{"formula": "Rb3(SO4)F", "sg": "I4/mcm", "xc": "r2SCAN", "energy above hull [meV/atom]": 0.0, "cohesive energy [eV/atom]": 4.17, "density [g/cm³]": 3.79}
{"formula": "intermetallic WCoPt", "sg": "No. 44", "xc": "r2SCAN", "shear modulus [GPa]": 125, "Young's modulus [GPa]": 325, "Poisson ratio": 0.30, "density [g/cm³]": 17.5, "hydrostatic bulk modulus [GPa]": 275, "universal anisotropy index": 0.99}
{"formula": "gold titanium sulfide (AuTiS₂)", "sg": "No. 194", "xc": "r2SCAN", "electrons per atom (filled shells, Au 5d)": 9.6, "band centre from the valence band top (filled shells, Au 5d) [eV]": -3.93, "electrons per atom (filled shells, Ti 3d)": 2.8, "band centre from the valence band top (filled shells, Ti 3d) [eV]": -2.82, "electrons per atom (filled shells, S 3p)": 4.6, "band centre from the valence band top (filled shells, S 3p) [eV]": -4.23}
{"formula": "calcium copper arsenide (Ca₂CuAs₂)", "sg": "No. 12", "xc": "r2SCAN", "interband ε2 (0.5 eV)": 0.38, "interband ε2 (0.75 eV)": 0.75, "interband ε2 (1 eV)": 1.5, "interband ε2 (1.25 eV)": 3.2, "interband ε2 (1.5 eV)": 5.8, "interband ε2 (2 eV)": 12}
{"formula": "BaCuO₂Br", "sg": "No. 63", "xc": "r2SCAN shifted to the HSE06 gap", "onset of direct absorption at 1 per μm [eV]": 2.91, "theoretical onset above band gap [eV]": 0.27, "onset of direct absorption at 10 per μm [eV]": 3.88, "direct absorption at 589 nm [per μm]": 0.00, "efficiency of an ideal solar cell 0.5 μm thick by direct absorption [%]": 4.5}
{"formula": "RbNaSe3", "sg": "Cmc21", "xc": "r2SCAN+rVV10", "electron mass (along a) [m_e]": 0.30, "electron mass (along c) [m_e]": 0.53, "electron mass (along b) [m_e]": 10}
{"formula": "ThI₃Cl", "sg": "No. 12", "xc": "r2SCAN+rVV10", "hole mass (at 6° from [10−1]) [m_e]": 0.85, "hole mass (along b) [m_e]": 0.95, "hole mass (at 16° from [101]) [m_e]": 6.8}
{"formula": "vanadium molybdenum nitride (VMoN₂)", "sg": "No. 194", "xc": "r2SCAN", "field gradient Vzz (V) [×10²¹ V/m²]": -1.49, "field gradient's asymmetry (V)": 0.40, "quadrupole coupling size (V) [MHz]": 1.87, "highest NQR line (V) [MHz]": 0.394, "field gradient Vzz (Mo) [×10²¹ V/m²]": -0.32, "field gradient's asymmetry (Mo)": 0.89}
{"formula": "intermetallic Mg₂IrAl₃", "sg": "No. 166", "xc": "r2SCAN", "reflectance (450 nm) [%]": 55, "reflectance (550 nm) [%]": 63, "reflectance (633 nm) [%]": 64, "reflectance (650 nm) [%]": 64}
{"formula": "Nb₂Te₂S", "sg": "No. 11", "xc": "r2SCAN", "states at Fermi level with spin-orbit coupling [per eV per atom]": 0.37}
{"formula": "K2MnVBr6", "sg": "P21/c", "xc": "r2SCAN+U+rVV10", "net moment [μB/atom]": 0.80}
{"formula": "C₅H₆O₃", "sg": "No. 14", "xc": "r2SCAN+rVV10 shifted to the HSE06 gap", "refractive index at 589 nm (at 44° from a)": 1.53, "refractive index at 589 nm (along b)": 1.64, "refractive index at 589 nm (at 26° from c)": 1.67}